Simulation summary

When a 5-atom Zn cluster on bare TiC(100) (lowest heaped or upright form) is calculated with r2SCAN+rVV10, the d_min(Zn-Zn) in the cluster is 2.41 Å, the distance to the nearest surface C atom is 1.99 Å, the overall charge state of the cluster from Bader charge analysis is 0.73 e, the μ_spin(cluster), Hirshfeld is 0.6 μ_B and the cluster–substrate binding energy excluding the relaxation of the detached cluster (positive = bound) is 5.70 eV. When Zn_2 cluster on monolayer MoTe2 (energetically best arrangement flat on the substrate) is calculated with r2SCAN+rVV10, the d_min(Zn-Zn) in the cluster is 2.73 Å, the distance to the nearest surface Te atom is 3.25 Å, the overall charge state of the cluster from Bader charge analysis is 0.11 e, the μ_spin(cluster), Hirshfeld is 0.0 μ_B and the cluster–substrate binding energy excluding the relaxation of the detached cluster (positive = bound) is 0.60 eV.